rhombohedral Na3YCl6 (R-3), (11-20) facet, 14.1 Å thick by PBEsol → ionization potential (IP) 7.03 eV
α-PbF2 (Pnma), (010) facet, 5.8 Å thick by LAK → ionization potential (IP) 6.39 eV
HfSnS4, thin (110)-oriented layer, approx. thickness: 8 Å, orientation: {100} (parent cubic basis) by PBEsol → ionization potential (IP) 6.18 eV
trigonal Al3PAs2 (P3m1), (11-20) facet, 5.9 Å thick by r2SCAN → ionization potential (IP) 5.65 eV
hexagonal LiO (P63/mmc), (11-20) surface, 6.3 Å film by PBE → ionization potential (IP) 4.35 eV
monoclinic LiAgF4 (P2_1/c), (001) facet, 12.1 Å thick by r2SCAN → ionization potential (IP) 8.89 eV
trigonal K2O (P-3), (0001) facet, 4.5 Å thick by PBE+D3(BJ) → ionization potential (IP) 1.63 eV
In5P3As2 (I-4m2), (100) surface, 8.4 Å film by PBEsol → ionization potential (IP) 5.07 eV